First-principles data

1. SnZn3S2Se2 [Cmm2]: MACE-MPA-0 (machine-learned potential) enthalpy of formation -0.56 eV/atom
2. TiTa2Mo [Fm-3m]: rMS-RPBEl enthalpy of formation -0.03 eV/atom
3. Co-Cu-Ag compound Co5Cu2Ag7 [P4/mmm]: MACE-MPA-0 (machine-learned potential) enthalpy of formation 0.38 eV/atom
4. calcium palladium hydride (Ca2PdH4) [I4/mmm]: PET-MAD-S 1.6 (machine-learned potential) enthalpy of formation -0.59 eV/atom
5. Ti-Co-Cu-Ir compound TiCoCuIr [F-43m]: RPA@PBEsol (remark: doubtful: it includes the strain energy of another functional's geometry) enthalpy of formation -0.20 eV/atom
6. Hf-Ni-Li compound HfNi4Li [F-43m]: HSE06 hybrid DFT enthalpy of formation -0.24 eV/atom
7. ordered Ta0.5Nb0.5O2 [Pmn21]: SCAN (remark: doubtful: it includes the strain energy of another functional's geometry) enthalpy of formation -2.82 eV/atom
8. ordered Cs0.5Rb0.5MgSb0.75As0.25 [I4mm]: SCAN enthalpy of formation -0.69 eV/atom
9. Ni-Au-Sn compound Ni9AuSn2 [P4/mmm]: DFT (PBEsol) enthalpy of formation -0.10 eV/atom
10. Mo-Ir-Rh-Cu compound Mo4IrRhCu2 [P4/mmm]: r2SCAN meta-GGA enthalpy of formation 0.08 eV/atom
11. Mg2TaS3 [P-3m1]: DFT-LDA enthalpy of formation -1.23 eV/atom
12. CdHg3S3Se [Amm2]: r2SCAN meta-GGA (remark: doubtful) enthalpy of formation -0.34 eV/atom
13. Fe-Rh-Ga compound FeRh2Ga3 [P4/mmm]: DFT-LDA enthalpy of formation -0.56 eV/atom
14. Al7P2AsSb4 [R3m]: MS-PBEl (remark: doubtful: it includes the strain energy of another functional's geometry) enthalpy of formation -0.31 eV/atom
15. SiSb4Te7 [P-3m1]: vdW-DF3-opt2 enthalpy of formation -0.07 eV/atom
16. HgCd2S2Se [P3m1]: DFT (PBEsol) enthalpy of formation -0.46 eV/atom
17. Sc-Au compound Sc5Au3 [P4/mmm]: r2SCAN meta-GGA enthalpy of formation -0.63 eV/atom
18. Li2Al2SiS6 [Cc]: SOGGA (remark: doubtful: it includes the strain energy of another functional's geometry) enthalpy of formation -1.06 eV/atom
19. Ru-Cu-Ni-Al compound Ru2CuNiAl4 [P4mm]: PET-OMat-S (machine-learned potential) enthalpy of formation -0.57 eV/atom
20. zirconium chromium selenide (Zr3CrSe6) [R-3]: r2SCAN meta-GGA enthalpy of formation -1.43 eV/atom
21. ordered ZnSe0.375Te0.625 [P3m1]: MS-PBEl (remark: doubtful: it includes the strain energy of another functional's geometry) enthalpy of formation -0.48 eV/atom
22. HfPt2Se4Te2 [Cm]: r2SCAN+D3(BJ) enthalpy of formation -0.71 eV/atom
23. ordered Rb0.5Na0.5Mg0.5Cd0.5Bi [Pmm2]: r2SCAN+SOC (remark: doubtful: it includes the strain energy of another functional's geometry) enthalpy of formation -0.45 eV/atom
24. SiP2O6F2 [P-3]: rev-vdW-DF2 enthalpy of formation -2.55 eV/atom